Computed values

Compound  Space group  Functional  Average electron effective mass [m₀]
Sn3HgCs2S8  No. 19  r2SCAN+rVV10  0.33
CrCdCs2Cl6  No. 139  r2SCAN+U+rVV10  0.69
chromium diiodide (CrI2)  No. 12  r2SCAN+U+rVV10  1.80
InSiS3  C2/m  r2SCAN+rVV10  0.48
C24H34CoN2O10  No. 2  r2SCAN+rVV10  28.00
C6H7IN2S  No. 2  r2SCAN+rVV10  2.90
Rh2MnNa3S6  No. 12  r2SCAN  6.70
C18H16O3  No. 2  r2SCAN+rVV10  11.00
Mn4CsAs3  No. 123  r2SCAN  1.40
vanadium dioxide(M2)  No. 12  r2SCAN+U  1.10
AlP  P42/mnm  r2SCAN  0.39
titanium sesquioxide (Ti2O3)  No. 9  r2SCAN+U  4.70